Compound  Symmetry  System  Functional  Remark  Result
quartz (silicon(IV) oxide)  P3_221  Al dopant on a Si site (Al_Si), net spin 2 μB at charge +1 and 1 μB at charge 0  hybrid DFT (HSE06)  the carrier changes its orbital on the way; from an extrapolated curve; such barriers missed their lab check, and real ones can be far lower  classical barrier for hole capture at charge state 0 (configuration-coordinate diagram) 0.16 eV; Marcus barrier height for hole trapping at the defect with charge 0 0.16 eV
monoclinic HfO2  P21/c  Re on Hf's site, net spin 2 μB at charge +1 and 3 μB at charge 0  hybrid DFT (HSE06)  a lower electronic state was found; such barriers missed their lab check, and real ones can be far lower  classical electron capture barrier at charge +1 from the configuration coordinate diagram 0.26 eV; Marcus barrier for electron capture in charge state +1 0.22 eV